Simulation summary

## Tl5RbCl5Br [Pmmm, No. 47], biaxial ε∥ = -1.6%, (001) plane
PBE results
longest distance from Rb to its first shell of neighbours: 3.346 Å
strain normal to the (001) plane: 1.558 %

## Sr2MnOsO6 [I4/m, No. 87]
PBE+U results
largest spin moment on one atom: 4.500 μB

## ordered W0.25Mo0.75Se2 [Pmm2, No. 25], biaxial ε∥ = -2.4%, (010) plane
rev-vdW-DF2 results
volume: 20 Å³/atom

## Ti3V2CN4 [R-3m, No. 166], [11-20] axis strained uniaxially by +1.2%
MACE-MPA-0 (machine-learned potential) results
volume: 9 Å³/atom